Computed values

Task: estimate the r2SCAN+rVV10 result for a free-standing (100) slab of cubic (Fm-3m) ZrO2 with 4 cation layers (bare) (remark: not checked against measurements; the film left that phase as it relaxed, and what it became depends on the search).
Answer: excess stress per face along the cell's 5.08 Å edge (positive if tensile) 1.64 N/m, excess stress per face perpendicular to the cell's 5.08 Å edge (positive if tensile) 1.64 N/m and magnitude of the shear excess stress per face along the cell's 5.08 Å edge 5.89 N/m